Simulation summary

[RPBE//r2SCAN+rVV10] SiO2(101) surface in the α-cristobalite phase with a silanol number of 4.9 OH/nm² (single silanols), etch step (*O)SnF3 + HF(g) + H2O(g) → *OH + H2O(g) + SnF4(g) (HF breaking the last Sn-O back bond, with H2O as the proton's relay; once the site has reacted with 2 HF; Sn in place of the reacting Si atom; the site also has a dative bond to *OH), in-plane cell area of 1.63 nm² (remark: not checked against measurements; a better way to the gas may need less; other bonds change too): combined desorption energy of the two volatile products = 0.29 eV